Calculated properties

ZrTiBr2, sheet, two layers, parallel, Br over Br by PBE+D3(BJ) => cell parameter a 3.338 Å, average nearest-neighbor distance 2.686 Å, out-of-plane distance between the outermost atoms 15.78 Å, spacing d between monolayer centers in the bilayer 9.710 Å
GaS (gallium(II) sulfide), 2D form, two layers, turned 180°, S over a hollow by PBE+D3(BJ) => cell parameter a 3.606 Å, average nearest-neighbor distance 2.356 Å, out-of-plane distance between the outermost atoms 12.38 Å, spacing d between monolayer centers in the bilayer 7.708 Å
TaSTe, 2D form, two layers, turned 180°, S over S by PBE+D3(BJ) => cell parameter a 3.483 Å, average nearest-neighbor distance 2.577 Å, out-of-plane distance between the outermost atoms 9.720 Å, spacing d between monolayer centers in the bilayer 6.344 Å
GaIn₂Se₄, 2D form by PBE+D3(BJ) => cell parameter a 4.077 Å, average nearest-neighbor distance 2.580 Å, out-of-plane distance between the outermost atoms 10.33 Å